Compound & Space group & Method & Remark & Result \\
\hline
BaO₃Rh & P6₃/mmc, #194 & OFR2 & - & density of states within about 0.2 eV of the Fermi level 0.556 states/eV per atom \\
Al₂CrMnRh₄ & P4/mmm, #123 & HSE06 & - & magnetic moment 0.94 μB/atom \\
Rh₂Ta & Pnma, #62 & PBEsol & - & volume 14.8 Å³/atom \\
Li4CoN2 & Immm & HSE06 & without LO-TO splitting & highest zone-center phonon 773 cm-1 \\